formula & space group & method & remark & result \\
\hline
Ru$_4$PrP$_{12}$ & Im$\bar{3}$ & DFT (r2SCAN) & 4f moments left out & magnetic moment 0.00 μB/atom \\
orthorhombic CoB & Pnma & r2SCANh & - & spin moment of Co 0.00 μB \\